Computed values

With PET-OMat-S (machine-learned potential), we obtain for trigonal Mg2ZnAs2 (P3m1, #156) an average volume per atom of 20.6 Å³ per atom.
With PET-MAD-S 1.6 (machine-learned potential), we obtain for tetragonal BGe2As (I-42d, #122) an average volume per atom of 17.8 Å³ per atom.